(110) ZnF2, ligand transfer F* + SiBr4 → Br* + SiFBr3, which hands Br to a top Zn atom (originally bonded to 5 F), in-plane supercell area: 1.65 nm2 | ωB97M-V//r2SCAN+rVV10 (remark: not checked against measurements) | energy of the most strongly bound state found relative to the separated reactants -1.82 eV | reaction energy from the deepest bound state found to the separated products 0.84 eV
fluorinated wurtzite ZnO(10-10), with 11.9 F per nm², ligand transfer F* + SiHCl(CH3)2 → Cl* + SiHF(CH3)2, which hands Cl to a top Zn atom (originally bonded to 4 F and 1 O), 1.34 nm² cell | rev-vdW-DF2//r2SCAN+rVV10 (remark: not checked against measurements; the surface is metastable, as it has a lower form) | energy of the most strongly bound state found relative to the separated reactants -1.39 eV | reaction energy from the deepest bound state found to the separated products 0.51 eV